When the (100) face of In<sub>4</sub>GaP<sub>4</sub>As in Imm2, no. 44 (6.2 Å thin film) is calculated with HSEsol, the ionization potential is 5.46 eV. When the (110) surface of Lu4Hf3O12 in P-1 (7.8 Å film) is calculated with DFT-r2SCAN, the ionization potential is 6.21 eV. When the (11-20) surface of BaSrZn2Sn2 in P-3m1 (4.6 Å film) is calculated with optPBE-vdW, the ionization potential is 3.34 eV. When the (11-20) face of AgAsO<sub>3</sub> in R-3, no. 148 (9.8 Å thin film) is calculated with DFT-HSE06, the ionization potential is 7.35 eV. When a two-dimensional (2D) nanosheet of arsenic dioxide in Pnma, no. 62 (2-layer slab) is calculated with DFT (LDA), the ionization potential is 8.47 eV. When the (001) face of ScSe<sub>2</sub> in C2/m, no. 12 (10.4 Å thin film) is calculated with DFT-HSE06, the ionization potential is 5.73 eV. When the (001) surface of K2HgCl4 in C2/m (13.8 Å film) is calculated with DFT-r2SCAN, the ionization potential is 6.13 eV. We ran DFT-PBEsol on the (100) surface of NaMg2InSe4 in I-42m (15.6 Å film) and found that its ionization potential is 5.52 eV. When the (010) face of Cd<sub>2</sub>ZnS<sub>2</sub>Te in Imm2, no. 44 (4.2 Å thin film) is calculated with HSE12+SOC, the ionization potential is 5.51 eV. We ran DFT-HSE06 on the (100) face of Ag<sub>2</sub>AsSe<sub>3</sub> in Imm2, no. 44 (9.1 Å thin film) and found that its ionization potential is 5.89 eV. When the (100) face of barium aluminum sulfide in P4/nbm, no. 125 (7.7 Å thin film) is calculated with DFT-PBEsol, the ionization potential is 6.32 eV. When a two-dimensional (2D) nanosheet of TeSe<sub>2</sub> in C2/m, no. 12 (4-layer slab) is calculated with HSE06+D3, the ionization potential is 5.26 eV. When a thin film exposing the (100) face of Ba<sub>2</sub>SrS<sub>3</sub> (approximately 11 Å thick, {110} in cubic notation, with calcium replacing the outermost barium) is calculated with DFT-HSE06, the ionization potential is 4.85 eV. We ran DFT-HSE06 on neutral antisite Sn on the Sb sublattice in a sheet of SnBiSbTe<sub>4</sub> (supercell size: 28 atoms) (remark: doubtful) and found that its ionization potential is 5.14 eV. When the (010) face of PbCdSn<sub>2</sub>Te<sub>4</sub> in C2/m, no. 12 (11.1 Å thin film) is calculated with N12, the ionization potential is 4.09 eV. We ran HISS on a thin film exposing the (100) face of K<sub>2</sub>NaScF<sub>6</sub> (≈12 Å thick, F → Br substitution at the outermost F sites) and found that its ionization potential is 8.55 eV. We ran DFT-HSE06 on a neutral Cr monovacancy in a sheet of LiCrBr<sub>4</sub> (supercell size: 36 atoms) and found that its ionization potential is 7.49 eV. When the (010) face of GaAl<sub>2</sub>AsSb<sub>2</sub> in Cm, no. 8 (4.2 Å thin film) is calculated with DFT-r2SCAN, the ionization potential is 5.41 eV. When the (110) face of Ba<sub>2</sub>Ti<sub>3</sub>Se<sub>8</sub> in C2/m, no. 12 (19.8 Å thin film) is calculated with sX-LDA, the ionization potential is 5.06 eV. We ran MGGAC on the (001) face of Pb<sub>2</sub>CdS<sub>3</sub> in Immm, no. 71 (12.1 Å thin film) and found that its ionization potential is 4.98 eV. When the (010) face of RbC in Pnma, no. 62 (11.7 Å thin film) is calculated with DFT-HSE06, the ionization potential is 3.85 eV. We ran N12 on the (110) face of MgHgTe<sub>2</sub> in I-42d, no. 122 (11.4 Å thin film) and found that its ionization potential is 5.08 eV. We ran r2SCAN+D3(BJ) on a two-dimensional (2D) nanosheet of Bi<sub>2</sub>Sb<sub>2</sub>STe<sub>5</sub> in Cm, no. 8 (2-layer slab) and found that its ionization potential is 5.10 eV. When the (11-20) surface of GaAl3PSb3 in R3m (8.5 Å film) is calculated with DFT-PBEsol, the ionization potential is 4.98 eV.